[PBEsol+SOC] lithium iodide [P63/mmc, No. 194] (remark: doubtful: it includes the strain energy of another functional's geometry): formation energy = -1.36 eV per atom; vs observed: LiI (Fm-3m): formation enthalpy = -270.41 kJ/mol, or -1.4013 eV/atom (298.15 K)